Computed values

r2SCAN gives the thorium uranium antimonide ThUSb2 (P4/mmm) a calculated Eg of 0.0 eV.

HSE06 predicts that I1 Te1 Y1 (Pmmn) has a calculated Eg of 1.9 eV.

r2SCAN+rVV10 predicts that the lead platinum oxide PbPt2O6 (P-31m) has an enthalpy of formation of -0.7 eV atom⁻¹.

r2SCAN predicts that the (001) face of Y2MgNi2 intermetallic (P4/mbm) (spin-restricted) has a specific surface energy of 1.4 J/m2.

r2SCAN predicts that O2 Sc1 Te1 Y1 (Cmcm) has a high-frequency dielectric constant ε∞ (r2SCAN) of 7.17.

r2SCAN+rVV10 predicts that CsPdPtS3 (C2/m) has an enthalpy of formation of -0.8 eV atom⁻¹.

HSE06 defect energies predicts that GaSe:Cd ([Cd] = 10^19 cm⁻³, growth temperature 900 °C, anion share 1) has an acceptor ionization energy of 0.256 eV.

r2SCAN gives an interstitial H atom in scandium manganese cobalt silicide ScMnCoSi2 (I-4m2) a binding energy of a single interstitial H atom of -0.50 eV, a relaxation volume of one H interstitial of 3.0 Å3 and a difference in total cell magnetic moment (with minus without one interstitial H atom) of 0.93 μ_B.